Calculated properties

Q: What does harmonic transition-state theory on rev-vdW-DF2 give for the decomposition of surface-bound CHCHCHCHCHCHCHCH to surface-bound CHCHCHCHCHCHCCH and hydrogen adatom on Cu(111) (remark: this method missed its lab check on barriers)?
A: The log10(kf/s⁻¹) at 200 °C is -1.1, the log10(kf/s⁻¹) at 300 °C is 1.4, the log10(kf/s⁻¹) at 400 °C is 3.2 and the log10 of the backward rate constant in site⁻¹ s⁻¹ at 300 °C and unit coverages is 4.7.

Q: What does harmonic transition-state theory on rev-vdW-DF2 give for the decomposition of surface-bound CH₂CH(CH₂)O to surface-bound CH₂CHCH₂ and oxygen adatom on Ir(211) (remark: this method missed its lab check on barriers)?
A: The log10(kf/s⁻¹) at 200 °C is 6.2, the log10(kf/s⁻¹) at 300 °C is 7.5, the log10(kf/s⁻¹) at 400 °C is 8.4 and the log10 of the backward rate constant in site⁻¹ s⁻¹ at 300 °C and unit coverages is -6.7.